Computed values

Q: What does PBE0-D3(BJ)//ωB97X-D3(BJ) give for gaseous NbMe (name: methylniobium) (remark: not checked against measurements; a ground state's spin is unsure)?
A: The adiabatic EA is 0.49 eV and the VDE (anion) is 0.49 eV.

Task: estimate the ωB97M-V//ωB97X-D3(BJ) result for gaseous CH3CHNC(N(CH3)2)NHCH(CH3)2 (remark: not checked against measurements).
Answer: adiabatic EA 0.00 eV

Task: estimate the ωB97M-V//ωB97X-D3(BJ) result for gaseous C4H3N2 (SMILES [c]1cnccn1) (remark: not checked against measurements).
Answer: adiabatic EA 1.26 eV

Task: estimate the ωB97M-V//ωB97X-D3(BJ) result for gaseous C4HF6 (SMILES F[C]1C(F)C(F)(F)C1(F)F) (remark: not checked against measurements).
Answer: adiabatic EA 2.69 eV

Task: estimate the CCSD(T)//ωB97X-D3(BJ) result for gaseous HfF(NH3) (name: amminefluorohafnium) (remark: not checked against measurements; a ground state's spin is unsure; more diffuse functions might bind the anion more).
Answer: adiabatic EA 0.19 eV and VDE (anion) 0.18 eV

Q: What does CCSD(T)//ωB97X-D3(BJ) give for gaseous NiS (name: nickel monosulfide) (remark: not checked against measurements; a ground state's spin is unsure; spin-contaminated)?
A: The adiabatic EA is 1.64 eV.

Q: What does ωB97M-V//ωB97X-D3(BJ) give for gaseous BMe(StBu) (name: (tert-butanethiolato)(methyl)boron) (remark: not checked against measurements)?
A: The adiabatic EA is 0.55 eV.

Task: estimate the ωB97M-V//ωB97X-D3(BJ) result for gaseous ZrCl2(NSi2H6) (name: dichloro(disilylamido)zirconium) (remark: not checked against measurements).
Answer: adiabatic EA with rearrangement of the anion 1.35 eV